Simulation summary

r2SCAN predicts that an O atom (bonded to 2 Ga and 1 Zn; 3.23 Å from the defect) at an O vacancy with one H 3.6 Å away (charge -1; as H on metal; the missing O was bonded to 1 Ga and 3 Zn; the metals nearest to the vacant site are Zn at 1.2 Å, Ga at 1.6 Å, Zn at 2.4 Å, Ga at 3.0 Å and Ga at 3.5 Å) in non-crystalline In–Ga–Zn oxide with [In]:[Ga]:[Zn] = 1:3:2 (remark: not checked against measurements; a learned potential made the glass; metals trap two of the electrons, and in HSE06 such forms are almost never as stable as charge +1; without the cell's charged background, about 0.2 eV higher per unit of positive charge; with the core hole its sign may differ) has an initial-state O 1s core-level shift (CLS) from the mean O binding energy in the defect-free film of -0.14 eV and an initial-state O 1s core-level binding energy shift relative to the same atom in the defect-free structure of -0.44 eV.
r2SCAN predicts that an O atom (bonded to 4 In; to 4 In and 1 Ga without the defect; 3.65 Å from the defect) at interstitial H (charge +1; as a hydroxyl; nearest metals In at 2.3 Å, In at 2.6 Å, In at 2.7 Å, In at 2.7 Å and Ga at 3.0 Å) in a-InGaO (In:Ga = 2:1) (remark: such values missed their lab check; a learned potential made the glass) has a C_Q(¹⁷O) of 1.74 MHz and an electric-field-gradient (EFG) asymmetry η of 0.70.